Computed values

HfMoSe2Te2 (P-6m2) was studied in rev-vdW-DF2, where its density of states N(E) averaged over approximately E<sub>F</sub> ± 0.2 eV equals 0.504 states/eV per atom.
Rb2LiIrBr6 (P-3m1) (+2.4% biaxial strain in the (11-20) plane) was studied in HSE06 hybrid DFT, where its volume equals 32.9 Å³/atom.
Within r2SCAN meta-GGA, ordered Sn<sub>0.75</sub>Ge<sub>0.25</sub>O<sub>2</sub> (P-4m2, No. 115) (-2% equibiaxial strain in (110)) (remark: without LO-TO splitting) is found to have a maximum zone-center phonon frequency (no LO-TO splitting) of 802 cm^-1.
ordered In<sub>0.375</sub>Ga<sub>0.625</sub>Sb (I-4m2, No. 119) was studied in r2SCAN meta-GGA, where its heat of formation equals -0.21 eV atom⁻¹.
Within vdW-DF2, La<sub>2</sub>CdO<sub>2</sub> (Fmmm, No. 69) is found to have a volume of 24.7 Å³/atom.
Within DFT (PBEsol), Sc2HfPt3 (Immm) is found to have a density of states N(E) averaged over approximately E<sub>F</sub> ± 0.2 eV of 0.523 states/eV per atom, a Voigt–Reuss–Hill shear modulus of 50.00 GPa, a VRH-averaged elastic modulus E of 135.4 GPa, a Poisson's ratio ν<sub>H</sub> in the Hill approximation of 0.354, a polycrystalline P-wave velocity of 4.136 km/s and a shear sound speed (polycrystalline) of 1.965 km/s.
In the lab, unstrained TeO2 (phase not stated) shows a refractive index of 2.26 (at 633 nm, circularly polarised light). tellurium dioxide (Fdd2, No. 43) (+1% axial strain in the [010] direction) was studied in HSE06+BSE, where its lowest direct exciton binding energy equals 0.572 eV, its E<sub>X</sub> (lowest bright state) equals 4.575 eV and its refractive index n at 589 nm with electron-hole interaction equals 2.328.
AlB<sub>4</sub>N<sub>5</sub> (I-4m2, No. 119) (under 2.5 GPa pressure) was studied in DFT (PBEsol), where its volume equals 6.6 Å³/atom.
Within MACE-MPA-0 (machine-learned potential), Ni<sub>5</sub>Ag (P4/mmm, No. 123) is found to have a stiffness matrix element C44 of 96.44 GPa, a Poisson's ratio ν<sub>H</sub> in the Hill approximation of 0.312, a polycrystalline P-wave velocity of 5.400 km/s, a shear sound speed (polycrystalline) of 2.824 km/s and an elastic-constant Debye temperature T<sub>D</sub> of 409.4 K.
rock salt lanthanum monoxide (Fm-3m, No. 225) (+3% biaxial strain parallel to (001), zero out-of-plane strain) was studied in LAK, where its density of states N(E) averaged over approximately E<sub>F</sub> ± 0.2 eV equals 0.556 states/eV per atom, its average band velocity magnitude at E<sub>F</sub> equals 6.580 10⁵ m/s, its E(ε) − E(0) equals 25.67 meV atom⁻¹ and its average in-plane normal stress (+ tensile, − compressive) equals 7.405 GPa.
Within LAK, Al3NiPt4 (I4/mmm) (remark: doubtful: it includes the strain energy of another functional's geometry) is found to have a heat of formation of -0.83 eV atom⁻¹.
ordered YOI<sub>0.75</sub>Br<sub>0.25</sub> (Cm, No. 8) was studied in MACE-MPA-0+D3(BJ) (machine-learned potential), where its Voigt–Reuss–Hill shear modulus equals 15.02 GPa, its VRH-averaged elastic modulus E equals 37.42 GPa, its highest phonon frequency at q = 0 for the cell used in the calculation equals 468.1 cm^-1, its mixing energy relative to YOBr and YOI in the R-3m structure equals -0.498 meV atom⁻¹ and its Poisson's ratio ν<sub>H</sub> in the Hill approximation equals 0.245.